{"compound": "UAs", "space_group": "R-3m", "system": "(0001) surface", "method": "RPBE", "RPBE adsorption energy of H [eV]": -0.97, "RPBE-calculated adsorption energy E_ads for CO [eV]": -2.48, "RPBE ΔΔE_ads (H − CO) [eV]": 1.51}
{"compound": "(101̄1)-oriented Bi₃Pt₂Sb surface", "space_group": "R3̄, No. 148", "method": "RPBE", "RPBE adsorption energy of H [eV]": 0.06, "RPBE-calculated adsorption energy E_ads for CO [eV]": -0.60, "RPBE ΔΔE_ads (H − CO) [eV]": 0.66}